Computed values

| crystal | symmetry | experiment | functional | computed band gap [eV] |
|---|---|---|---|---|
| Ca3V2O8 | C2/m | Ca3V2O8 (R3c): optical gap = 3.5 eV (fundamental absorption boundary, optical absorption) | DFT-HSE06 | 5.16 |
| tetragonal AgMg<sub>2</sub>GaTe<sub>4</sub> | I-42m, no. 121 | - | DFT-HSE06 | 2.18 |
| hexagonal Cr<sub>3</sub>GaC<sub>2</sub> | P6<sub>3</sub>/mmc, no. 194 | - | DFT-PBEsol | 0.00 |
| tetragonal Hg<sub>16</sub>CdBe<sub>15</sub>Te<sub>32</sub> | I-4, no. 82 | - | HSEsol | 1.82 |
| Sc3AuN | #74 | - | DFT-HSE06 | 0.00 |
| rhombohedral Cs<sub>4</sub>CaBr<sub>6</sub> | R-3c, no. 167 | - | DFT-HSE06 | 5.55 |
| alpha-ScO(OH) | Pnma | - | DFT-HSE06 | 6.55 |
| NiIrO4 | Cmmm | - | r2SCANh | 0.38 |